Simulation summary

## dissociation of adsorbed PF2O into adsorbed PFO and F on Rh(111)
RPBE//rev-vdW-DF2 results
activation energy (Ea) relative to the adsorbed reactant state: 1.27 eV